DFT results

Compound & Functional & Remark & Effective work function [eV] \\
\hline
CoSr on amorphous HfO2 & r²SCAN & a learned potential made the glass; this method failed a lab check: effective work function on HfO₂ & 3.23 \\